HSE06 run on LaNi2As2 (I4/mmm) (remark: without LO-TO splitting) finished: highest zone-center phonon = 236 cm-1
r2SCAN run on orthorhombic AuLaS2 (Pnnm) (remark: without LO-TO splitting) finished: highest zone-center phonon = 341 cm-1